Simulation summary

the aqueous equilibrium [Ce(HO2)2(H2O)5]²⁺ ⇌ [Ce(HO2)(O2)(H2O)5]⁺ + H⁺, ligand, in any protonation state: peroxide by PBE0-D3(BJ)/SMD//B3LYP-D4 with no outer waters and a literature proton hydration energy (remark: the same calculation in ωB97M-V/SMD missed its lab check; the method's mean absolute error on like measurements is 4.1 log units) → acidity constant pK_a at 25 °C -1.0
acid dissociation [Pt(HSO<sub>4</sub>)(H<sub>2</sub>O)<sub>3</sub>]⁺ ⇌ [Pt(SO<sub>4</sub>)(H<sub>2</sub>O)<sub>3</sub>] + H⁺ in water, ligand, in any protonation state: sulfate by r2SCAN-D4/SMD//B3LYP-D4 with 12 explicit outer waters (remark: the same calculation in ωB97M-V/SMD missed its lab check; the method's mean absolute error on like measurements is 2.6 log units) → acidity constant pK_a at 25 °C -5.1
acid dissociation [Ba(H<sub>3</sub>SiO<sub>4</sub>)(H<sub>2</sub>O)<sub>8</sub>]⁺ ⇌ [Ba(H<sub>2</sub>SiO<sub>4</sub>)(H<sub>2</sub>O)<sub>8</sub>] + H⁺ in water, ligand, in any protonation state: silicate by PBE0-D3(BJ)/SMD//B3LYP-D4 with no outer waters and a literature proton hydration energy (remark: the same calculation in ωB97M-V/SMD missed its lab check; the method's mean absolute error on like measurements is 4.1 log units) → acidity constant pK_a at 25 °C 16.9
acid dissociation [Mg(HSO<sub>4</sub>)(H<sub>2</sub>O)<sub>5</sub>]⁺ ⇌ [Mg(SO<sub>4</sub>)(H<sub>2</sub>O)<sub>5</sub>] + H⁺ in water, ligand, in any protonation state: sulfate by PBE0-D3(BJ)/SMD//B3LYP-D4 with 12 explicit outer waters (remark: the same calculation in ωB97M-V/SMD missed its lab check; the method's mean absolute error on like measurements is 2.2 log units) → acidity constant pK_a at 25 °C -0.3
the aqueous equilibrium [Mg(C2H6O7P2)(H2O)4] ⇌ [Mg(C2H5O7P2)(H2O)4]⁻ + H⁺, ligand, in any protonation state: 1-hydroxyethane-1,1-diphosphonate by PBE0-D3(BJ)/SMD//B3LYP-D4 with no outer waters and a literature proton hydration energy (remark: the same calculation in ωB97M-V/SMD missed its lab check; the method's mean absolute error on like measurements is 4.1 log units) → acidity constant pK_a at 25 °C 7.7
the aqueous equilibrium [Sn(H3SiO4)(OH)3(H2O)2] ⇌ [Sn(H3SiO4)(OH)4(H2O)]⁻ + H⁺, ligand, in any protonation state: silicate by r2SCAN-D4/SMD//B3LYP-D4 with no outer waters and a literature proton hydration energy (remark: the same calculation in ωB97M-V/SMD missed its lab check; the method's mean absolute error on like measurements is 4.0 log units) → acidity constant pK_a at 25 °C 3.7
acid dissociation [Cd(C<sub>4</sub>H<sub>5</sub>O<sub>6</sub>)(H<sub>2</sub>O)<sub>6</sub>]⁺(aq) ⇌ [Cd(C<sub>4</sub>H<sub>4</sub>O<sub>6</sub>)(H<sub>2</sub>O)<sub>5</sub>](aq) + H<sub>2</sub>O + H⁺(aq), ligand, in any protonation state: L-tartrate by ωB97M-V/SMD//B3LYP-D4 with 12 explicit outer waters (remark: this method missed its lab check; the method's mean absolute error on like measurements is 1.6 log units) → acidity constant pK_a at 25 °C 2.6, standard reaction free energy ΔG° at 25 °C 15.0 kJ/mol
the aqueous equilibrium [Bi(C4H5O6)(H2O)7]²⁺ ⇌ [Bi(C4H4O6)(H2O)5]⁺ + 2 H2O + H⁺, ligand, in any protonation state: L-tartrate by r2SCAN-D4/SMD//B3LYP-D4 with no outer waters and a literature proton hydration energy (remark: the same calculation in ωB97M-V/SMD missed its lab check; the method's mean absolute error on like measurements is 4.0 log units) → acidity constant pK_a at 25 °C -3.3